formula  symmetry  system  functional  remark  formation energy per atom [eV per atom]
hexagonal TiTa<sub>2</sub>CN<sub>2</sub>  P-6m2  -  GGA-PBE  doubtful: it includes the strain energy of another functional's geometry  -1.11
InTaC2  P63mc  -  SCAN  doubtful: it includes the strain energy of another functional's geometry  0.38
K4LiGaF8  C2/m  -  GGA-PBE  -  -2.78
trigonal InAl<sub>2</sub>As<sub>3</sub>  P3m1  -  PET-OMat-S (machine-learned potential)  -  -0.37
trigonal PbZnNCl  P3m1  -  r2SCAN+D3(BJ)  doubtful: it includes the strain energy of another functional's geometry  -0.33
rhombohedral ordered PbHf<sub>0.5</sub>Ti<sub>0.5</sub>O<sub>3</sub>  R3m  -  GGA-PBEsol  -  -2.53
tetragonal VPd<sub>3</sub>  I4/mmm  -  GGA-PBEsol  doubtful: it includes the strain energy of another functional's geometry  -0.24
rhombohedral ordered Mg<sub>0.5</sub>Zn<sub>0.5</sub>O  R3m  -  GGA-PBEsol  -  -2.08
TaNbS2Se2  P-6m2  -  GGA-PBEsol  doubtful: it includes the strain energy of another functional's geometry  -0.99
orthorhombic HfNbTi<sub>2</sub>O<sub>8</sub>  Cmm2  -  r²SCAN  doubtful: it includes the strain energy of another functional's geometry  -3.28
hexagonal SnTe<sub>2</sub>  P6<sub>3</sub>mc  -  SevenNet-l3i5 (machine-learned potential)  doubtful: it includes the strain energy of another functional's geometry  -0.07
monoclinic MoPAs  Cm  -  rSCAN  doubtful: it includes the strain energy of another functional's geometry  -0.38
orthorhombic Cd<sub>4</sub>Ni<sub>2</sub>O<sub>7</sub>  Cmce  -  PBE+U  -  -1.09
trigonal Ga<sub>2</sub>BiI  P3m1  -  PET-MAD-S 1.6 (machine-learned potential)  doubtful: it includes the strain energy of another functional's geometry  -0.04
rhombohedral ordered NiSbS<sub>1.5</sub>Se<sub>1.5</sub>  R3  -  r2SCAN+rVV10  -  -0.23
MnGa2S4  I-4  spins ferromagnetic  rSCAN  doubtful: it includes the strain energy of another functional's geometry  -0.92
tetragonal ZrGeO<sub>4</sub>  P-4m2  -  r²SCAN  doubtful: it includes the strain energy of another functional's geometry  -2.54
orthorhombic RhCo<sub>3</sub>  Cmmm  -  GGA-PBE  -  0.06
trigonal Nb<sub>2</sub>CN  P3m1  -  GGA-PBEsol  -  -0.41
orthorhombic Pb<sub>2</sub>SnTiO<sub>6</sub>  Amm2  -  GGA-PBE  -  -1.85
hexagonal WC<sub>2</sub>  P6<sub>2</sub>22  -  r²SCAN  -  1.29
Cd4ZnTe5  Imm2  -  PBE+D3  -  -0.54
tetragonal MgCuPCl  P4/mmm  -  PBE+D3  -  -0.39
monoclinic Li<sub>2</sub>TaVO<sub>6</sub>  C2/m  -  GGA-PBE  doubtful: it includes the strain energy of another functional's geometry  -2.46